- reaction of the silicon oxynitride model cluster Si(OSiH$_{3}$)$_{2}$(NH$_{2}$)-OSiH$_{3}$ with HF and H$_{3}$O⁺ in water to break the Si–O bond, 3 additional explicit water molecules, 1 M preassociated etchant, associative pathway: ωB97M-V/C-PCM//B3LYP-D4 (remark: this method missed its lab check) G$_{rel}$ of the 4th TS (Si–O bond-breaking step, 25 °C, separated reactants as reference) -19.1 kJ mol⁻¹, Gibbs free energy change from the separated reactants to the product complex at 25 °C -28.2 kJ mol⁻¹
- reaction of the HF2⁻ anion with NbO(OH)2–ONbO(OH)2 (model compound for Nb2O5) that cleaves the Nb–O linkage in water, 3 additional explicit water molecules, 1 M etchant, pathway in which the metal first binds the incoming group: PBE0-D3(BJ)/SMD//B3LYP-D4 (remark: this method missed its lab check; includes the metal's uptake of water; the metal may hold too few waters; forms with a further bridge, which can be much lower, were left out) G$_{rel}$ of the 4th TS (Nb–O bond-breaking step, 25 °C, separated reactants as reference) -30.0 kJ mol⁻¹, Gibbs free energy change from the separated reactants to the product complex at 25 °C -34.9 kJ mol⁻¹
- reaction SiF$_{3}$-OSi(OH)$_{3}$ + HO$_{2}$⁻ (aq, Si-O cleavage, anion O-O bond kept, SiO$_{2}$ cluster model), explicit solvation by 3 further H2O, 1 mol dm⁻³ etchant, by an associative mechanism: PBE0-D3(BJ)/SMD//B3LYP-D4 (remark: this method missed its lab check) ΔG$_{TS4}$ relative to the sum of the isolated reactants (transfer of 2 H, T = 25 °C) -16.4 kJ mol⁻¹, relative Gibbs energy of intermediate 4 (adduct, 25 °C, separated reactants taken as zero) -16.9 kJ mol⁻¹, ΔG(INT5, adduct) at 25 °C relative to separated reactants -24.5 kJ mol⁻¹, G(TS6, Si-O breaking) − G(separated reactants) at 25 °C -17.3 kJ mol⁻¹, Gibbs free energy change from the separated reactants to the product complex at 25 °C -52.9 kJ mol⁻¹
- aqueous cleavage of the Si-O bond of Si(CH2Cl)(OH)2-OSiH3 (a cluster model of a low-k film or a silane's monolayer) by HF with H3O⁺, 3 additional explicit water molecules, 1 M preassociated etchant, associative pathway: ωB97M-V/SMD//B3LYP-D4 (remark: this method missed its lab check; the vibrations don't confirm a saddle) G$_{rel}$ of the 4th TS (Si–O bond-breaking step, 25 °C, separated reactants as reference) 41.7 kJ mol⁻¹
- aqueous cleavage of the Hf-N bond of Hf(NH2)3-NHHf(NH2)3 (a cluster model of a nitrogen-rich nitride of Hf) by HF2⁻, 3 additional explicit water molecules, 1 M etchant, pathway in which the metal first binds the incoming group: ωB97M-V/SMD//B3LYP-D4 (remark: this method missed its lab check; includes the metal's uptake of water; the metal may hold too few waters; forms with a further bridge, which can be much lower, were left out) G$_{rel}$ of the 4th TS (Hf–N bond-breaking step, 25 °C, separated reactants as reference) -375.9 kJ mol⁻¹, Gibbs free energy change from the separated reactants to the product complex at 25 °C -426.6 kJ mol⁻¹
- aqueous-phase silicon–nitrogen bond hydrolysis assisted by H$_{2}$SO$_{4}$ in silicon nitride modeled as the Si(NH$_{2}$)$_{3}$-NH$_{2}$ cluster, 3 additional explicit water molecules, 1 M preassociated etchant, associative pathway: PBE0-D3(BJ)/SMD//B3LYP-D4 (remark: this method missed its lab check) G$_{rel}$ of the 4th TS (Si–N bond-breaking step, 25 °C, separated reactants as reference) -78.3 kJ mol⁻¹, Gibbs free energy change from the separated reactants to the product complex at 25 °C -179.6 kJ mol⁻¹
- the aqueous cleavage of the Si-O bond of SiF3-OSiH3 (a cluster model of SiO2) by NH3, 3 further explicit waters, etchant at 1 mol/L, associative path: PBE0-D3(BJ)/SMD//B3LYP-D4 (remark: this method missed its lab check) G$_{rel}$ of the 4th TS (Si–O bond-breaking step, 25 °C, separated reactants as reference) 26.0 kJ mol⁻¹, Gibbs free energy change from the separated reactants to the product complex at 25 °C 4.6 kJ mol⁻¹
- F⁻-induced Si–N bond scission in Si(NH$_{2}$)F$_{2}$-N(SiH$_{3}$)$_{2}$ (a cluster representing silicon nitride) in water, explicit solvation by 3 further H2O, 1 mol dm⁻³ etchant, by an associative mechanism: DLPNO-CCSD(T)/CBS//B3LYP-D4 plus ωB97M-V/SMD solvation (remark: this method missed its lab check) Gibbs free energy of TS4 (Si–N cleavage and H transfer) relative to the separated reactants at 25 °C 43.9 kJ mol⁻¹, Gibbs free energy change from the separated reactants to the product complex at 25 °C -29.9 kJ mol⁻¹
- aqueous cleavage of the Si-O bond of Si(OPO(OH)2)(OSiH3)2-OSiH3 (a cluster model of SiO2) by water, associative mechanism, in pure water, 3 extra water molecules treated explicitly: ωB97M-V/SMD//B3LYP-D4 (remark: this method missed its lab check) G$_{rel}$ of the 4th TS (Si–O bond-breaking step, 25 °C, separated reactants as reference) 42.7 kJ mol⁻¹, Gibbs free energy change from the separated reactants to the product complex at 25 °C -3.8 kJ mol⁻¹
- aqueous reaction SiF$_{3}$-NHSiH$_{3}$ + NH$_{2}$O⁻ (Si–N scission, SiN_x cluster model), explicit solvation by 3 further H2O, 1 mol dm⁻³ etchant, by an associative mechanism: DLPNO-CCSD(T)/CBS//B3LYP-D4 plus ωB97M-V/SMD solvation (remark: this method missed its lab check; in ωB97M-V/SMD it lies below a neighboring minimum, so is no barrier from that side) Gibbs free energy of the fourth transition state (H transfer) relative to the separated reactants at 25 °C -24.1 kJ mol⁻¹, free energy ΔG at 25 °C of transition state 5 (transfer of hydrogen) relative to the free reactants -39.1 kJ mol⁻¹
- aqueous-phase scission of the germanium–oxygen bond in GeCl$_{3}$-OGeH$_{3}$ (a molecular model for GeO$_{2}$) by the F⁻ ion, explicit solvation by 3 further H2O, 1 mol dm⁻³ etchant, by an associative mechanism: PBE0-D3(BJ)/SMD//B3LYP-D4 (remark: this method missed its lab check) G$_{rel}$ of the 4th TS (Ge–O bond-breaking step, 25 °C, separated reactants as reference) 28.6 kJ mol⁻¹, Gibbs free energy change from the separated reactants to the product complex at 25 °C 2.9 kJ mol⁻¹
- aqueous Si-N bond scission in Si(NH$_{2}$)$_{2}$(OH)-N(SiH$_{3}$)$_{2}$ (a cluster representing silicon nitride) by HF in the presence of H$_{3}$O⁺, 3 additional explicit water molecules, 1 M preassociated etchant, associative pathway: ωB97M-V/SMD//B3LYP-D4 (remark: this method missed its lab check; in ωB97M-V/SMD it lies below a neighboring minimum, so is no barrier from that side) Gibbs free energy of the fourth transition state (H transfer) relative to the separated reactants at 25 °C -90.5 kJ mol⁻¹